Task: estimate the transition-state theory on optB88-vdW//r²SCAN+rVV10 result for the reaction C6H9* + H2O → BuCCH + OH* at a full inhibitor layer of 1-hexyne (bound by BuCCH + OH* → C6H9* + H2O; 5.0 per nm²) on a-HfO2 with a surface OH coverage of 6.7 per nm² (1.19 nm² surface unit cell, gas-phase pressure of 10 Pa) (remark: r2SCAN+rVV10 missed its lab check on layers' densities and losses; one patch of a glass that a learned potential made; other bonds change too; the loss may only thin the layer; the reference surface relaxed to a lower form).
Answer: log10 of the net rate per site in s⁻¹, ignoring competing reactions (150 °C) 3.5, log10 of the net rate per site in s⁻¹, ignoring competing reactions (250 °C) 3.0, log10 of the net rate per site in s⁻¹, ignoring competing reactions (350 °C) 2.7 and log10 of the net rate per site in s⁻¹, ignoring competing reactions (450 °C) 2.5

Q: What does optB88-vdW//r²SCAN+rVV10 give for the reaction [C8H18O3P]* + Mo(CO)6 → [C8H18O3P]Mo(CO)5* + CO at a full inhibitor layer of octylphosphonic acid (bound by OctPO3H2 → PC8H18O3* + ½ H2; 5.0 per nm²) on bare TiN(100) (1.78 nm² cell) (remark: not checked against measurements; from a constrained structure, not a true saddle)?
A: The transition-state energy (relative to the separated reactants) is 3.40 eV and the activation barrier (from the adsorbed state) is 3.97 eV.

Q: What does r²SCAN+rVV10 give for tris(acetylacetonato)ruthenium adsorbed on clean ruthenium (0001) surface (1.57 nm² of surface per supercell) (remark: crowded by its periodic images; the adsorbed molecule has a nearly broken bond)?
A: The shortest distance from the molecule's Ru to the surface's Ru is 2.56 Å, the shortest distance from the molecule's O to the surface's Ru is 2.08 Å, the shortest distance from the molecule's C to the surface's Ru is 2.20 Å, the elongation of the molecule's most stretched Ru-O bond on adsorption is 118 % and the net Bader charge of the adsorbed molecule is -1.38 e.

Task: estimate the r²SCAN+rVV10 result for tricarbonyl(trimethylenemethane)ruthenium adsorbed on a full inhibitor layer of HCOOH (bound by HCOOH → CHO2* + ½ H2; 6.7 per nm²) on bare Cu(111) (1.48 nm² cell) (remark: not checked against measurements).
Answer: molecular adsorption energy (negative if bound) -0.55 eV

Task: estimate the optB88-vdW//r²SCAN+rVV10 result for the reaction [C6H5N]H* + Hf(NMe2)4 → [C6H5N]Hf(NMe2)3* + HNMe2 (Hf(NMe2)4 = tetrakis(dimethylamido)hafnium) at a full inhibitor layer of aniline (bound by aniline → C6H6N* + ½ H2; 2.7 per nm²), less one molecule per cell, on clean tungsten (110) surface (1.48 nm² of surface per supercell) (remark: not checked against measurements).
Answer: reaction energy (from the separated reactants to the adsorbed products) -1.16 eV and reaction energy (from the separated reactants to the separated products) -1.15 eV

Q: What does transition-state theory on optB88-vdW//r²SCAN+rVV10 give for the reaction Ru(cymene)(chd·H)* + H2 → Ru(chd·H)(H2)* + cymene on β-Si3N4(0001) with 6.0 OH and 6.0 NH per nm², carrying the product of O-H* + Ru(cymene)(chd) → O-Ru(cymene)(chd·H)* (1.50 nm² cell, gas at 10 Pa) (remark: not checked against measurements; a lower path may exist; from a constrained structure, not a true saddle; the slab has a lower form; with estimated vibrations)?
A: The log10 of the net rate per site in s⁻¹, ignoring competing reactions (150 °C) is -12.0, the log10 of the net rate per site in s⁻¹, ignoring competing reactions (250 °C) is -8.8, the log10 of the net rate per site in s⁻¹, ignoring competing reactions (350 °C) is -6.5 and the log10 of the net rate per site in s⁻¹, ignoring competing reactions (450 °C) is -4.9.

Q: What does r²SCAN+rVV10 give for the reaction O-H* + Hf(NMe2)4 → O-Hf(NMe2)3* + HNMe2 (Hf(NMe2)4 = tetrakis(dimethylamido)hafnium) at a full inhibitor layer of bis(dimethylamino)dimethylsilane (bound by SiMe2(NMe2)2 + H* → SiC4H12N* + C2H7N; 2.8 per nm²) on w-CoO(0001) with a bridging OH density of 5.7 × 10¹⁴ cm⁻² (Co native oxide model) (1.40 nm² of surface per supercell) (remark: not checked against measurements; from a constrained structure, not a true saddle)?
A: The transition-state energy (relative to the separated reactants) is 4.83 eV and the activation barrier (from the adsorbed state) is 5.49 eV.

Q: What does optB88-vdW//r²SCAN+rVV10 give for the reaction [C2H3O2]* + Mo(MeCp)(CO)2(NO) → [C2H3O2]Mo(MeCp)(CO)(NO)* + CO (Mo(MeCp)(CO)2(NO) = dicarbonyl(methylcyclopentadienyl)(nitrosyl)molybdenum) at a full inhibitor layer of acetic acid (bound by AcOH + OH* → C2H3O2* + H2O; 3.4 per nm²) on a-SiO2 with a surface OH coverage of 4.1 per nm² (1.45 nm² of surface per supercell) (remark: not checked against measurements; one patch of a glass that a learned potential made; the slab has a lower form)?
A: The reaction energy (from the separated reactants to the adsorbed products) is 0.43 eV and the reaction energy (from the separated reactants to the separated products) is 0.70 eV.